Computed values

Formula, Method, Remark, Electron barrier [eV], Hole barrier [eV]
"LiPd (0001) [P-6m2] on GaPO4 (10-10) [P3121], lattice match 3", r²SCAN+rVV10 with HSE06 band edges, this method failed a lab check: a barrier's change between two metals on one substrate, 0.646, 6.07
WSi2 (001) [I4/mmm] on BaNiO3 (11-20) [P63/mmc], r²SCAN+rVV10 with HSE06 band edges, this method failed a lab check: a barrier's change between two metals on one substrate, 0.370, 2.83
Fe3Al (100) [Fm-3m] on LiCoO2 (10-14) [R-3m], r²SCAN+rVV10 with HSE06 band edges, this method failed a lab check: a barrier's change between two metals on one substrate, 1.79, 2.46
CoSn2 (101) [I4/mcm] on SiC (110) [F-43m], r²SCAN+rVV10 with HSE06 band edges, this method failed a lab check: a barrier's change between two metals on one substrate, 0.515, 1.71